A substitutional Cu impurity at the La site in A-La2O3 (charge +1, spin 1/2, about C1 symmetry, nucleus: La with 7 O at 2.29 to 2.70 Å, 2.68 Å from the atom with the most spin) was studied in DD-PBE0 on HSE06 geometries (remark: a lower, rearranged state exists; the isotropic part lacks core polarization), where its isotropic part of the ¹³⁹La hyperfine tensor equals -14.3 MHz and its anisotropic ¹³⁹La hyperfine coupling constant b (A∥ = a + 2b) equals 27.6 MHz.